First-principles data

harmonic transition-state theory on r2SCAN+rVV10//rev-vdW-DF2 predicts that the reaction Ir(C2H4)2(acac)* → Ir(C2H4)2* + acac* on Ir(211) precovered with 7.7 CO per nm² (1.82 nm² cell, acac: acetylacetonate) (remark: the same calculation in rev-vdW-DF2 missed its lab check on clean surfaces' barriers; the barrier may be too high, as the path starts above the reactants' lowest state; DFT didn't follow the whole path; may be too fast, as any rise to the separated fragments isn't counted) has a 200 °C forward rate constant, log10(k/s⁻¹) of 9.6, a 300 °C forward rate constant, log10(k/s⁻¹) of 10.2, a 400 °C forward rate constant, log10(k/s⁻¹) of 10.6 and a log10 of the reactive uptake coefficient at 300 °C, excluding site blocking by the layer of 0.0.

harmonic transition-state theory on optB88-vdW//rev-vdW-DF2 gives the elementary step SiF₃* + * → SiF₂* + F* on Rh(100) (remark: the same calculation in rev-vdW-DF2 missed its lab check on barriers) a 200 °C forward rate constant, log10(k/s⁻¹) of 0.3, a 300 °C forward rate constant, log10(k/s⁻¹) of 2.4, a 400 °C forward rate constant, log10(k/s⁻¹) of 3.9 and a base-10 logarithm of the per-site reverse rate constant in s⁻¹ at 300 °C and unit coverages of 8.7.

harmonic transition-state theory on optB88-vdW//rev-vdW-DF2 gives the reaction Ru(C2H5)Cp(CO)2* + O* → Ru(C2H5)(CO)2* + cyclo[CH(O)CHCHCHCH]* on Ru(10-15) precovered with 5.9 O per nm² (lateral cell area: 1.69 nm²) (remark: the same calculation in rev-vdW-DF2 missed its lab check on clean surfaces' barriers; the layer rearranges into a higher form than its reference, and a lower one may exist; the barrier may be far too high, as the path may not begin at the reactant's lowest pose; the search may have missed a lower arrangement of the layer; a lower path, on which other bonds change too, may exist; the barrier may be too low, as DFT didn't follow the whole path; a lower path may have been missed; DFT didn't follow the whole path; may be too fast, as any rise to the separated fragments isn't counted) a log10 k_fwd (s⁻¹ per site, unit coverages) at 200 °C of -11.7, a log10 k_fwd (s⁻¹ per site, unit coverages) at 300 °C of -7.3 and a log10 k_fwd (s⁻¹ per site, unit coverages) at 400 °C of -4.3.

harmonic transition-state theory on optB88-vdW//rev-vdW-DF2 predicts that the elementary step H₂O* → OH* + H* over Mo(321) in the presence of 1.2 adsorbed PhEt molecules per nm² (1.67 nm² cell, PhEt: ethylbenzene) (remark: the same calculation in rev-vdW-DF2 missed its lab check on clean surfaces' barriers) has a 200 °C forward rate constant, log10(k/s⁻¹) of 10.0, a 300 °C forward rate constant, log10(k/s⁻¹) of 10.5, a 400 °C forward rate constant, log10(k/s⁻¹) of 10.9 and a base-10 logarithm of the per-site reverse rate constant in s⁻¹ at 300 °C and unit coverages of -5.6.